Computed values

According to PET-OMAD-S (machine-learned potential), ordered Zr2Te2.5S0.5 (space group #12) has a lowest optical phonon at the zone centre (negative if imaginary) of 55.52 cm⁻¹. At the DFT (LDA) level, a 2D sheet of ZnCl2 shows a lowest optical phonon at the zone centre (negative if imaginary) of 132.4 cm⁻¹. At the DFT-PBEsol level, LiZnIn2 (space group #166) shows a lowest optical phonon at the zone centre (negative if imaginary) of 39.01 cm⁻¹. At the PET-OMAD-S (machine-learned potential) level, ZnGeTe2 (space group #123) shows a lowest optical phonon at the zone centre (negative if imaginary) of -30.56 cm⁻¹.